Formula, Symmetry, Case, Method, Remark, Result
BaAg₂SiTe₄, "I-42m, No. 121", (100) facet, the study of adsorption in HSE06 (starting from r2SCAN's structures), -, DFT-HSE06 adsorption energy of atomic oxygen 0.76 eV; DFT-HSE06 adsorption energy of atomic sulfur 0.27 eV; HSE06 adsorption energy difference ΔE_O* − ΔE_S* 0.50 eV
defect chalcopyrite CdIn2Te4, I-4, (110) surface, the study of adsorption in HSE06 (starting from r2SCAN+rVV10's structures), -, DFT-HSE06 adsorption energy of atomic oxygen 1.72 eV; DFT-HSE06 adsorption energy of atomic sulfur 0.58 eV; HSE06 adsorption energy difference ΔE_O* − ΔE_S* 1.14 eV
wadeite-type Rb₂TiSi₃O₉, -, "(10-10) facet, slab: large", the study of adsorption in HSE06 (starting from r2SCAN's structures), -, DFT-HSE06 adsorption energy of atomic oxygen 3.83 eV; E_ads of H₂O (HSE06) -0.69 eV; HSE06 adsorption energy of O relative to that of H₂O 4.52 eV
Ba₃AlAs₃, "Cmce, No. 64", (001) facet, the study of adsorption in HSE06 (starting from r2SCAN+rVV10's structures), -, DFT-HSE06 adsorption energy of atomic oxygen 0.24 eV
NaCl-type ScSb, -, "(100) facet, slab: large", the study of adsorption in HSE06 (starting from r2SCAN's structures), -, DFT-HSE06 adsorption energy of atomic oxygen -0.02 eV
YPb2Ge, Cmcm, (010) surface, the study of adsorption in HSE06 (starting from r2SCAN's structures), -, DFT-HSE06 adsorption energy of atomic oxygen 0.17 eV
Ti₃Au₂C₂, "R-3m, No. 166", (0001) facet, the study of adsorption in HSE06 (starting from r2SCAN's structures), -, DFT-HSE06 adsorption energy of atomic oxygen 3.01 eV
YAu3, Cmcm, (130) surface, the study of adsorption in HSE06 (starting from r2SCAN's structures), -, DFT-HSE06 adsorption energy of atomic oxygen -1.24 eV
TlIn₇P₈, "Fmm2, No. 42", (010) facet, the study of adsorption in HSE06 (starting from r2SCAN+rVV10's structures), on one of two sides that nearly tie, DFT-HSE06 adsorption energy of atomic oxygen 0.99 eV; DFT-HSE06 adsorption energy of atomic sulfur -0.05 eV; HSE06 adsorption energy difference ΔE_O* − ΔE_S* 1.04 eV
YAu₄, "I4/m, No. 87", (121) facet, the study of adsorption in HSE06 (starting from r2SCAN's structures), -, DFT-HSE06 adsorption energy of atomic oxygen 0.78 eV
Ba₄Sr₂C₉, "C2/m, No. 12", (001) facet, the study of adsorption in HSE06 (starting from r2SCAN's structures), -, DFT-HSE06 adsorption energy of atomic oxygen 0.14 eV; DFT-HSE06 adsorption energy of atomic sulfur -1.71 eV; HSE06 adsorption energy difference ΔE_O* − ΔE_S* 1.85 eV
Mg₂Zr₃N₅, "C2/m, No. 12", (10-3) facet, the study of adsorption in HSE06 (starting from r2SCAN's structures), -, DFT-HSE06 adsorption energy of atomic oxygen -0.78 eV
wurtzite-kesterite Ag₂ZnSnS₄, -, (010) facet, the study of adsorption in HSE06 (starting from r2SCAN+rVV10's structures), -, DFT-HSE06 adsorption energy of atomic oxygen 2.43 eV; DFT-HSE06 adsorption energy of atomic sulfur 1.07 eV; HSE06 adsorption energy difference ΔE_O* − ΔE_S* 1.37 eV